Simulation summary

ordered In<sub>0.125</sub>Ga<sub>0.5</sub>Al<sub>0.375</sub>P [Pm, no. 6], point defect Ge<sub>Ga</sub> (site 3 of 3), 1-in-8 replacement
functional: r2SCAN meta-GGA
theoretical widest gap near the Fermi level: 1.397 eV
theoretical gap between filled and empty levels: 0.000 eV

PVS<sub>4</sub> [C2/m, no. 12]
functional: rVV10
density of states within about 0.4 eV of the Fermi level: 0.489 states/eV per atom
spin polarisation near the Fermi level: 7.76 %
largest spin moment on one atom: 0.163 μB

CaAuBiSe<sub>3</sub> [P2<sub>1</sub>/m, no. 11], (010)-oriented surface, 4.0-Å-thick slab
functional: r2SCAN meta-GGA
electron affinity: 3.99 eV

ordered In<sub>2</sub>S<sub>0.5</sub>SeTe<sub>1.5</sub> [Cm, no. 8], point defect Br<sub>Te</sub> (site 1 of 3), 1-in-9 replacement
functional: HSE06+D3(BJ)
density of states within about 0.4 eV of the Fermi level: 0.082 states/eV per atom

MgZrRuRh [P4mm], Li substituting for Mg, 1 in 8
functional: HSE06 hybrid DFT
substitution energy: 1.19 eV

Ni<sub>3</sub>Ge [P6<sub>3</sub>/mmc, no. 194], point defect Ni<sub>Ge</sub><sup>0</sup>, supercell of 24 atoms, under nickel-rich conditions
functional: DFT (PBEsol)
formation energy: 0.29 eV

Ba<sub>2</sub>SrSn<sub>2</sub>Sb<sub>4</sub> [C2/m, no. 12], point defect Ge<sub>Sb</sub> (7-fold site), 1-in-16 replacement
functional: DFT (PBEsol)
density of states within about 0.4 eV of the Fermi level: 0.344 states/eV per atom

ZnAl [P4/nmm, no. 129]
functional: DFT (PBEsol)
remark: doubtful
density of states within about 0.4 eV of the Fermi level: 0.341 states/eV per atom

BiGaSe<sub>3</sub> [P2<sub>1</sub>/m, no. 11], (010)-oriented surface, 15.6-Å-thick slab
functional: r2SCAN meta-GGA
remark: doubtful: the cells may differ in a second way, such as a distortion that only some of them made, so their differences needn't come from the stated change
theoretical smallest direct gap: 1.204 eV

Y<sub>2</sub>RuCo, thin film exposing the (110) face, ~7 Å thick
functional: DFT-LDA
density of states within about 0.2 eV of the Fermi level: 1.459 states/eV per atom
spin polarisation near the Fermi level: -44.68 %
largest spin moment on one atom: 0.727 μB

CsInBiH [P3m1, no. 156], (11-20)-oriented surface, 7.1-Å-thick slab
functional: HSE06 hybrid DFT
theoretical band gap: 1.46 eV

NaMn3O6 [C2/m], (010) surface, 4.2 Å film
functional: DFT (PBEsol)
net magnetic moment: 1.00 μB per atom

K<sub>2</sub>VBr<sub>6</sub> [C2/m, no. 12], (001)-oriented surface, 17.8-Å-thick slab
functional: r2SCAN meta-GGA
electron affinity: 5.54 eV

La<sub>2</sub>Pd<sub>3</sub>Zn<sub>6</sub> [P-62m, no. 189], (10-10)-oriented surface, 6.6-Å-thick slab
functional: HISS
density of states within about 0.2 eV of the Fermi level: 0.473 states/eV per atom

SnGeS2Se2 [Cm], sheet, 1 layer
functional: HSE06+D3
remark: doubtful
mean electron effective mass: 0.35 electron masses

La<sub>2</sub>Ni<sub>2</sub>Sn [P4/mbm, no. 127]
functional: r2SCAN+rVV10
density of states within about 0.2 eV of the Fermi level: 0.678 states/eV per atom

Ge<sub>2</sub>Te<sub>2</sub>S [Cmc2<sub>1</sub>, no. 36], (100)-oriented surface, 3.8-Å-thick slab
functional: DFT (PBEsol)
mean distance to the nearest neighbour: 2.465 Å
distance between the film's outermost nuclei: 2.580 Å
shortest distance between two atoms: 2.235 Å

ScZr<sub>3</sub>Sn<sub>2</sub> [P-4m2, no. 115], point defect V<sub>Sn</sub><sup>0</sup>, vs. pure elements, 24 atoms/cell
functional: DFT-LDA
remark: doubtful: it includes the strain energy of another functional's geometry
formation energy: 4.30 eV

YRuCo<sub>2</sub>Ga<sub>4</sub> [R-3m, no. 166], point defect Sn<sub>Ga</sub> (13-fold site), 1-in-16 replacement
functional: HISS
density of states within about 0.4 eV of the Fermi level: 0.302 states/eV per atom

FrGaS<sub>2</sub> [C2/c, no. 15]
functional: HSE06 hybrid DFT
theoretical smallest direct gap: 4.023 eV

AsSe<sub>2</sub> [C2, no. 5], nanosheet, 2 ML
functional: DFT-LDA
hole mass (harmonic mean over directions): 0.403 m_e

Ta4Ga2N [Pbam], neutral Ta vacancy (15-fold site), 28-atom cell
functional: r2SCAN+SOC
density of states within about 0.4 eV of the Fermi level: 0.391 states/eV per atom

Ca2Pt3Zn [R-3m], neutral Pt vacancy, 24-atom cell
functional: DFT (PBEsol)
density of states within about 0.4 eV of the Fermi level: 0.385 states/eV per atom

Mn<sub>4</sub>Fe<sub>3</sub>NiGe<sub>4</sub> [Imm2, no. 44]
functional: DFT (PBEsol)
density: 8.674 g/cm³
mean distance to the nearest neighbour: 2.374 Å
lattice constant a: 4.043 Å
lattice constant b: 9.999 Å
lattice constant c: 6.975 Å
mean distance from Fe to its 11 nearest neighbours: 2.528 Å

Nb2Cu [I4/mcm], (101) surface, 7.6 Å film
functional: CHGNet 0.3.0 (machine-learned potential)
surface energy: 1.71 J/m²

ScTiNi<sub>2</sub> [P4/mmm, no. 123], (110)-oriented surface, 4.3-Å-thick slab
functional: BEEF-vdW
theoretical band gap: 0.00 eV

IrNi5 [Amm2]
functional: DFT-LDA
theoretical band gap: 0.00 eV

HfZn<sub>2</sub>Ga<sub>2</sub> [Cmcm, no. 63]
functional: r2SCAN meta-GGA
volume: 16.0 Å³ per atom

tin ditelluride [R-3m, no. 166]
functional: rev-vdW-DF2
volume: 31.6 Å³ per atom

arsenic [P-3m1, no. 164], nanosheet, 1L
functional: r2SCAN+D4
cleavage energy: 0.24 J/m²

Zr<sub>4</sub>NiGa [I422, no. 97], point defect Zn<sub>Ni</sub>, 1-in-4 replacement
functional: HSE06 hybrid DFT
remark: doubtful: it includes the strain energy of another functional's geometry
substitution energy: 0.28 eV

MgZn6S7 [R3m], neutral Zn vacancy (site 4 of 6), 42-atom cell, from the pure elements
functional: PET-OMat-S (machine-learned potential)
formation energy: 3.84 eV